Simulation summary

Calculations on the reaction Ge2H6(g) → Ge2H5* + H* (dissociative adsorption) at two neighbouring rebonded atoms at a step's foot (bare Si and bare Si) on clean vicinal Si(001)-2×1 with rebonded SB steps (4.73 nm² slab cell) with r2SCAN+rVV10 (remark: a structure isn't fully relaxed; the steps were kept buckled, though a level form with spins is lower in some methods) yield a length of the new Ge-Si bond in the product of 2.39 Å and a length of the new H-Si bond in the product of 1.49 Å.